First-principles data

[r2SCAN+rVV10] GaMe3 adsorbed on β-Si3N4(10-10) with 4.5 NH2 and 4.5 NH per nm², non-dissociative adsorption, θ = 0.76 nm⁻²: shortest Ga_ads–N_surf bond distance = 2.12 Å, largest Ga-C bond length change, adsorbed minus free molecule = 0.047 Å